| formula | functional | energy relative to the initial configuration [eV] |
|---|---|---|
| Si: the Si(001) surface with 1 As, 1 P, 1 Si and 2 H added, structure e21d1c | PBEsol | -2.88 |